Calculated properties

NiCoTiY (Pmc21, #26)
functional: SevenNet-0 (machine-learned potential)
formation energy: -0.2 eV/atom

ordered Si0.5Sn0.5 (P63mc, #186), P63mc configuration 2 prior to optimization
functional: LDA
remark: doubtful: it includes the strain energy of another functional's geometry
formation energy: 0.2 eV/atom

Pb3Zn (Fm-3m, #225)
functional: r²SCAN
formation energy: 0.2 eV/atom

ordered Sn0.25Ge0.75S (Cm, #8)
functional: LDA
formation energy: -0.5 eV/atom

V3IrO8 (C2/m, #12)
functional: vdW-DF-C09
remark: doubtful: it includes the strain energy of another functional's geometry
formation energy: -2.4 eV/atom

MoTaHfC3 (C2/c, #15)
functional: PET-MAD-S 1.6 (machine-learned potential)
formation energy: -0.6 eV/atom

ordered In0.5Al1.5O3 (R3, #146)
functional: MACE-MPA-0 (machine-learned potential)
formation energy: -2.8 eV/atom

AlRu3 (Immm, #71)
functional: TPSS
remark: doubtful: it includes the strain energy of another functional's geometry
formation energy: -0.1 eV/atom

CdCoSi2As2 (R3m, #160)
functional: GGA-PBE
remark: doubtful: it includes the strain energy of another functional's geometry
formation energy: 0.2 eV/atom

ordered Sn0.25Si0.75O2 (P3m1, #156)
functional: WC
remark: doubtful: it includes the strain energy of another functional's geometry
formation energy: -2.3 eV/atom

Tl8SeS4Te3 (Cmm2, #35)
functional: GGA-PBEsol
formation energy: -0.2 eV/atom

Ru2NbTi (P4/mmm, #123)
functional: GGA-PBE
remark: doubtful: it includes the strain energy of another functional's geometry
formation energy: -0.4 eV/atom